{"compound": "monoclinic ZrTi₃Si₃Ge", "space_group": "No. 6", "system": "+1.5% equibiaxial strain in (010)", "method": "PBE", "volume [Å^3/atom]": 16.4}
{"compound": "AuCdSn2", "space_group": "P-6m2", "method": "SevenNet-l3i5 (machine-learned potential)", "volume [Å^3/atom]": 25.6}